First-principles data

Compound & Case & Theory & Remark & Result \\
\hline
OH/H-terminated AlN(10-10) (OH on every top Al, H on every top N) with 6.5 HCl nm⁻² adsorbed & surface unit cell of 0.93 nm² & r2SCAN+rVV10 & a rebuilt layer, which a real surface needn't reach; the starting surface has a lower form & mean Bader charge after the modification (surface Al bonded to 1 Cl of the added atoms) 2.52 e \\
(0001) surface of GaN, three quarters of its topmost gallium atoms capped by OH and the remainder by H₂O, following adsorption of 3.8 HF per square nanometer & surface unit cell of 1.05 nm² & r2SCAN+rVV10 & a rebuilt layer, which a real surface needn't reach; the polar slab has an unscreened field; the starting surface has a lower form & mean Bader charge after the modification (surface Ga bonded to 1 F of the added atoms) 1.84 e; mean length of the intact back bonds to N before the modification (surface Ga bonded to 1 F of the added atoms) 1.951 Å; mean length of the intact back bonds to N after the modification (surface Ga bonded to 1 F of the added atoms) 1.948 Å \\